Simulation summary

the gas-phase reaction CH3C(O)OH + Si(NH2)(OSiH3)3 → NH3 + Si(OSiH3)3(OC(O)(CH3)) (second reactant: a molecular model of an amino group on oxide; surface modeled: silicon oxynitride) was studied in PW6B95-D3(BJ)//ωB97X-D3(BJ) (remark: not checked against measurements), where its heat of reaction ΔH at 298 K equals -47.7 kJ/mol.

Within transition-state theory on HSE06-D3(BJ)//r²SCAN+rVV10, the etch step (*Si)2(*SiBr)SiBr + HBr(g) → (*Si)(*SiBr)SiBr2 + *SiH (HBr breaking the Si-Si back bond) on Si(100)(2×1)-Br, one Br atop each dimer atom (1.18 nm² cell) (remark: r2SCAN+rVV10 missed its lab check on barriers; a higher saddle may lie on the way; other bonds change too) is found to have a log10 of the rate of passing over the activation barrier in s⁻¹ per available site, gas reactant at 1 Torr, 25 °C of -30.8, a log10 of the rate of passing over the activation barrier in s⁻¹ per available site, gas reactant at 1 Torr, 250 °C of -16.5, a log10 of the rate of passing over the activation barrier in s⁻¹ per available site, gas reactant at 1 Torr, 600 °C of -8.8, a log10 k (k in s⁻¹) at 25 °C, starting from the adsorbed state of -24.9 and a log10 k (k in s⁻¹) at 250 °C, starting from the adsorbed state of -9.4.

An In atom (neighbours O at 2.02, 2.05, 2.23, 2.29, 2.33 and 2.60 Å; nearest metal Ga at 3.24 Å; 2.66 Å from the defect) at interstitial H (charge +1; as a hydroxyl; nearest metals Ga at 2.5 Å, In at 2.7 Å, Zn at 2.7 Å, In at 2.9 Å and Ga at 2.9 Å) in amorphous In-Ga-Zn oxide (In:Ga:Zn = 1:2:1) was studied in LAK on r²SCAN geometries (remark: such values missed their lab check, which had only other elements; a learned potential made the glass), where its ¹¹⁵In nuclear quadrupole coupling constant (C_Q) equals -401 MHz and its electric-field-gradient (EFG) asymmetry η equals 0.29.

Within DFT-PBEsol, a rutile TiO2 supercell (12 formula units) containing 1 oxygen vacancy and 2 Dy substituting for Ti (lowest arrangement found, stress-free, space group P1, the ideal rutile cell's axes a ≤ b) (remark: not checked against measurements; the rutile cell is partly reconstructed; the rutile cell can't hold a distortion that may lower it) is found to have a cell parameter a of 4.680 Å, a unit cell parameter b of 4.695 Å, a c of 3.075 Å, a volume per formula unit of 33.67 Å^3 and a maximum deviation from 90° of the angles between lattice vectors of 4.7 °.